Calculated properties

YFe6Si6 [#191], gallium incorporated on the silicon sublattice (GaSi) (site 2 of 3), 1 out of 18 / PBEsol / average DOS within approximately ±0.4 eV of the Fermi level 0.775 states/eV per atom / spin polarization around the Fermi energy -47.95 % / net spin magnetisation per cell 20.48 μ_B / max. atomic spin moment m_s 1.280 μ_B